amorphous InGaZnO4, reaction In-O + H2O → In-OH + H-O of one molecule with one In-O bond, at one 2.19 Å bond picked as typical, with the attacked In bonded to 6 O, and the leaving O to 4 In at angles of 108°, 112° and 139° to the bond, with the molecule beside it, before it reacts by r2SCAN+rVV10 (remark: a learned potential made the glass; other bonds change too) => d(In–O) between the attacked and leaving atoms 2.21 Å, interatomic distance from the attacked In center to the O of the reacting molecule 2.89 Å, O(molecule)–H(transferred) distance 1.05 Å, O···H distance (leaving atom to transferred atom) 3.16 Å